Calculated properties

MACE-MPA-0 (machine-learned potential) predicts that a (010) slab of orthorhombic Fe₅CoNi₂ (Cmm2) (5.8 Å thin film) has a surface formation energy of 2.30 J/m2.